First-principles data

rhombohedral Li$_{3}$BO (No. 166), spin-orbit: if heavy | isotropic Eliashberg theory in r2SCAN | isotropic Migdal–Eliashberg critical temperature 8.3 K
monoclinic P$_{2}$O$_{5}$ (No. 15) | PBE0 | calculated energy band gap 7.58 eV [observed: P2O5 (amorphous): optical gap = 8.6 eV (UV absorption edge)]
tetragonal Sc$_{3}$ZnH$_{4}$ (No. 123) | DFT (r2SCAN) | magnetization M 0.00 μ_B/atom
tetragonal CaHg$_{3}$BrF (No. 129) | DFT (r2SCAN) | magnetization M 0.00 μ_B/atom
orthorhombic ZrPdPt$_{2}$ (No. 63) | DFT (r2SCAN) | mean atomic volume 16.3 Å³/atom
trigonal TaBS (No. 164) | DFT (r2SCAN) | magnetization M 0.00 μ_B/atom
monoclinic NiAlO$_{2}$ (No. 11) | r2SCAN+U | G 91 GPa | modulus of elasticity 232 GPa
orthorhombic NaInBiSb$_{3}$ (No. 62) | DFT (r2SCAN) | K$_{0}$ 21 GPa
monoclinic Zn$_{9}$Ga$_{4}$Te$_{11}$ (No. 6) | DFT (r2SCAN) | G 25 GPa | modulus of elasticity 64 GPa
orthorhombic Ta$_{3}$V$_{5}$N$_{10}$ (No. 63) | DFT (r2SCAN) | ρ$_{calc}$ 8.75 g/cm^3 | E$_{hull}$ (compound itself excluded from the hull) 99 meV per atom | E$_{coh}$ 6.50 eV per atom | total density of states (TDOS) at E$_{F}$ 0.03 per eV per atom
MgCd3Sb4 (Pc) | r2SCAN+rVV10 | E$_{form}$ -0.15 eV per atom
triclinic CuPtF$_{4}$ (No. 2) | r2SCAN+U | G 20 GPa | modulus of elasticity 53 GPa
rhombohedral Ba$_{4}$Bi$_{3}$HgO$_{12}$ (No. 167) | DFT (PBEsol) | ρ$_{calc}$ 8.20 g/cm^3 | E$_{hull}$ (compound itself excluded from the hull) -8 meV per atom | total density of states (TDOS) at E$_{F}$ 0.08 per eV per atom
Cu4CdZnSn2S8 (P-42m) | derived from AMSET without the carriers' screening of phonons (r2SCAN's bands fitted to HSE06's, with spin-orbit coupling), and from the phonons' Boltzmann equation (r2SCAN) | n-type zT_max at 600 K with κ$_{lat}$ extrapolated from 300 K 0.14
MnCrVO6 (P-421m) | HSEsol | maximum atomic magnetic moment μ$_{max}$ 2.47 μ_B | spontaneous magnetization 0.00 T | FM stabilisation energy against the most favourable competing order -20 meV per magnetic atom
Sc$_2$NaTe$_4$ (P2/m, monoclinic) | DFT (r2SCAN) | ρ$_{calc}$ 4.65 g/cm^3 | E$_{hull}$ (compound itself excluded from the hull) 66 meV per atom | E$_{coh}$ 3.85 eV per atom | total density of states (TDOS) at E$_{F}$ 0.37 per eV per atom